First-principles data

| formula | system | method | remark | result |
|---|---|---|---|---|
| clean (0001) surface of ruthenium | reaction Ta(NMe2)5 → Ta(NMe2)4* + NMe2* (Ta(NMe2)5 = pentakis(dimethylamido)tantalum) at a full inhibitor layer of aniline (bound by aniline → C6H6N* + ½ H2; 1.9 per nm²), 1.57 nm² supercell | r2SCAN+rVV10 | - | transition-state Ta–N distance (reacting atoms) 3.29 Å; transition-state N–Ru distance (reacting atoms) 2.39 Å |
| clean (110) surface of tungsten | reaction [C5H14NSi]* + TaCl5 → Cl* + [C5H14NSi]TaCl4* at a full inhibitor layer of (dimethylamino)trimethylsilane (bound by SiMe3(NMe2) → SiC5H14N* + ½ H2; 2.0 per nm²), 1.48 nm² supercell | r2SCAN+rVV10 | an unconfirmed saddle; its electronic state is in doubt | transition-state Ta–N distance (reacting atoms) 3.02 Å; transition-state Ta–Cl distance (reacting atoms) 2.71 Å; transition-state Cl–W distance (reacting atoms) 2.74 Å |